Crystal	System	Theory	Remark	Result
the fcc Cu(111) / MnP-type PtSi(010) junction	listed from the bottom up, matched at 24:4 surface cells, strained by up to 1.2%, each crystal's close-packed rows turned from the last one's by 8°	PBEsol + Landauer transport	the same calculation in r2SCAN missed its lab check on sharp joins of pure metals; an idealized interface	resistance–area product (RA) 1.18 fΩ m²; mean electron reflection probability for incidence from the lower Cu 67.9 %; average reflection probability of electrons arriving from the overlying PtSi 16.4 %; Landauer conductance per unit area 0.3578 ×10¹⁵ S/m²
CH₃O* dissociation to HCHO* + H* at the (0001) surface of cobalt	-	r2SCAN+rVV10//rev-vdW-DF2	not checked against measurements	reaction energy relative to isolated adsorbed species, without coadsorbate interactions 0.46 eV
β-Si₃N₄(0001) with a mixed termination of 6.0 NH₂ nm⁻² and 6.0 NH nm⁻²	etch step (*N)2TiF2 + H2O(g) → (*N)TiF2(OH) + *NH (H2O breaking the Ti-N back bond; once the site has reacted with 1 HF; Ti in place of the reacting Si atom; the site also has a dative bond to *NH2), 1.50 nm² slab model	transition-state theory on rev-vdW-DF2//r2SCAN+rVV10	r2SCAN+rVV10 missed its lab check on barriers	log10 of the rate of passage through the TS in s⁻¹ per free site from the gas-phase reactant at 1 Torr and 25 °C 1.2; log10 of the rate of passage through the TS in s⁻¹ per free site from the gas-phase reactant at 1 Torr and 250 °C 1.3; log10 of the rate of passage through the TS in s⁻¹ per free site from the gas-phase reactant at 1 Torr and 600 °C 1.5; log₁₀ of the surface reaction rate constant k (s⁻¹) from the adsorbed state at 25 °C 3.6; log₁₀ of the surface reaction rate constant k (s⁻¹) from the adsorbed state at 250 °C 6.8; log₁₀ of the surface reaction rate constant k (s⁻¹) from the adsorbed state at 600 °C 8.5
unsupported (110) nanosheet comprising 8 cationic layers of orthorhombic Pca21-Hf₀.₅Zr₀.₅O₂	P_s along c, interleaved Hf and Zr atomic layers, double-sided H₂O adsorption, 3 per side per 37 Å² cell	r2SCAN+rVV10	not checked against measurements; sensitive to the arrangement of H; the k-mesh can miss a band edge	VBM depth below the mean vacuum level of the two faces 5.88 eV; E_ea averaged over the two sides 1.17 eV; theoretical band-gap energy (counting any surface states) 4.7 eV